Computed values

compound  case  theory  remark  reaction energy for separately adsorbed reactants and products [eV]
reaction Rh(MeCp)* → Rh(cyclo[C(CH2)CHCHCHCH])* + H* on Rh(211) precovered with 5.6 O per nm²  surface cell area 1.07 nm²  RPBE//rev-vdW-DF2  this method puts whole depositions too far uphill; the search may have missed a lower arrangement of the layer  0.06